First-principles data

| formula | case | method | remark | result |
|---|---|---|---|---|
| fluorine-modified amorphous HfO2 in which 5.0 out of 6.7 OH per nm² have been substituted by F | reaction OH(surface) + 1/2 F2(g) → F(surface) + 1/2 O2(g) + 1/2 H2(g), simulation cell with a 1.20 nm² cross-section parallel to the surface | HSE06//r²SCAN+rVV10 | not checked against measurements; a rebuilt layer, which a real surface needn't reach; one patch of a glass that a learned potential made | ΔEr averaged over coverage from 0 to this value -0.78 eV |
| bare β-Ga2O3(010) | surface Ga atom (bonded to 3 O, and to C of the adsorbate; 0.1 Å below the adsorbate-free surface's top heavy atom) beside reacted hexafluoroacetylacetone (enol) (split into C5HF6O2 (on Ga and O) and H (on O)), coverage 0.73 per nm² | r²SCAN ΔSCF on r²SCAN+rVV10 geometries | its lab check passed, but had no case like this; the surface is metastable, as it has a lower form; other products may be lower | Ga 2p3/2 binding energy shift relative to the substrate peak 0.32 eV; initial-state part of BE(Ga 2p3/2) − BE(substrate Ga 2p3/2) 0.61 eV; final-state component of the Ga 2p3/2 CLS (referenced to the substrate line) -0.29 eV |
| CCHCHCHO on Ru(10-11) | - | r²SCAN+rVV10//rev-vdW-DF2 | the same calculation in rev-vdW-DF2 missed its lab check | formation energy relative to CH4(g), H2O(g) and H2(g) 3.23 eV |
| isolated neutral Si–Ru atom pair | lowest electronic state found, relative to the separated-atom limit | scalar-relativistic MP2 | not checked against measurements; far from CCSD(T), as second order isn't enough | E_int at R = 1.4 Å 9.744 eV; E_int at R = 1.5 Å 3.850 eV; E_int at R = 1.6 Å -0.117 eV |
| Ag self-diffusion in the plane of the Σ9 (221)[1-10] symmetric tilt GB of fcc Ag | - | DFT (PBEsol) | the same calculation in r2SCAN missed its lab check | Ag vacancy formation energy 0.60 eV; formation energy of the Ag self-interstitial atom (SIA) 0.93 eV |
| elemental silicon (Si) | substitutional indium, ground-state structure at each charge state q | hybrid DFT (HSE06) | - | thermodynamic transition level ε(0/-1) relative to the valence band maximum at a hydrostatic volumetric strain of -1.5% 0.123 eV; thermodynamic transition level ε(0/-1) relative to the valence band maximum at a hydrostatic volumetric strain of +1.5% 0.129 eV; ε(0/-1) − E_VBM at -2% (001) biaxial strain, lowest-energy orientation 0.101 eV; ε(0/-1) − E_VBM at +2% (001) biaxial strain, lowest-energy orientation 0.037 eV; Fermi level above EV at which the stable charge state changes between 0 and -1, for the lowest-energy defect orientation at -1% strain under uniaxial stress along [110] 0.101 eV; Fermi level above EV at which the stable charge state changes between 0 and -1, for the lowest-energy defect orientation at +1% strain under uniaxial stress along [110] 0.113 eV |
| reaction H3PO4 + Si(OH)3(OP(O)(OH)2) → P(O)(OH)2(OP(O)(OH)2) + Si(OH)4 in water | 1 molar in pure water, molecules treated as undissociated, explicit solvent omitted | LC-ωPBE-D3(BJ)/SMD//B3LYP-D4 | checked against only a few measurements | Gibbs free energy of reaction at 25 °C 20.3 kJ mol⁻¹ |
| LuO⁺ + F + 2e⁻ channel in electron ionization of gaseous LuOF | - | PBE0-D3(BJ)//ωB97X-D3(BJ) | not checked against measurements | thermochemical onset at 0 K 12.42 eV |